Calculated properties

aqueous cleavage of the Si-Si bond of Si(OH)-Si at a corner of a ten-atom cage cut from silicon and capped with H, as on a (111) face (a cluster model of silicon) by water (helped by H3PO4), 3 further explicit waters, etchant at 1 mol/L, associative path / ωB97M-V/SMD//B3LYP-D4 (remark: this method missed its lab check) / Gibbs free energy of activation ΔG‡ at 25 °C for the greatest climb from the reactants or any previously reached minimum: 102.6 kJ/mol / log10 of the per-bond transition state theory rate in s⁻¹ at 25 °C in 1 M etchant: -5.2 / log_10 of the per-bond second-order Eyring rate constant (M⁻¹ s⁻¹) at 25 °C in the dilute limit: -5.2